Simulation summary

When ZnGeAsP (Cc) is calculated with r2SCAN meta-GGA, the static dielectric constant is 13.

When Ba2SiN2 (Cmce) is calculated with r2SCAN meta-GGA, the rms displacement at 298 K (N, a) is 0.140 Å, the rms displacement at 298 K (N, b) is 0.093 Å and the rms displacement at 298 K (N, c) is 0.117 Å.

When Na3B3O4(OH)4 (Cc) is calculated with HSE06 hybrid DFT, the electronic permittivity is 2.25, the refractive index is 1.50, the birefringence is 0.038, the reflectance below the gap is 0.040 and the electronic polarisability is 11.9 Å³ per formula unit.

When PrBS3 (Pna21) is calculated with r2SCAN meta-GGA, the highest polar longitudinal frequency is 891 cm-1.